DFT results

At the RPBE at r2SCAN's lattice level, a P_In center in indium phosphide (InP) (q = 0, C3v) shows a mean distance from P to 3 P neighbours (for the defect's P, 64-site cell, one k-point) of 2.265 Å. According to r2SCAN+rVV10, the reaction O-H* + GeCl4 → O-GeCl3* + HCl (first ligand exchange) on hydroxylated m-HfO2(-111) slab carrying 2.3 terminal OH and 2.3 bridging OH groups per square nanometre (periodic cell with a 1.31 nm² cross section) (remark: not checked against measurements; other bonds change too) has a reaction energy (from the separated reactants to the separated products) of -0.36 eV, a reaction energy (from the separated reactants to the adsorbed products, before desorption) of -1.03 eV and a desorption energy of the gaseous product of 0.67 eV.